crystal  symmetry  case  method  result
Cu2Sr4O7  Cmmm, No. 65  (110)-oriented surface  r2SCAN+rVV10  surface energy per unit area 0.66 J/m2
HgAg2SiTe4  I-4, No. 82  temperature: 600, bands: hse06, carriers: holes, doping: 19  perturbation theory (r2SCAN)  ε_inf specified in the AMSET settings 10.8
Nb4N5  I4/m, No. 87  -  r2SCAN, harmonic  lowest zone-center optical phonon frequency from r2SCAN (imaginary modes shown as negative) 126 cm-1; largest vibrational wavenumber at the Brillouin-zone centre (r2SCAN, LO shift omitted) 650 cm-1; min. cell-doubling phonon freq. (r2SCAN, imaginary as negative) 95 cm-1; r2SCAN imaginary soft-mode frequency (most negative value, 0 if none) 0 cm-1; maximum phonon frequency (r2SCAN) 678 cm-1; r²SCAN mean phonon frequency 376 cm-1
Ag2CdSiSeS3  Cm  -  HSE06+D3  E_f -0.51 eV atom⁻¹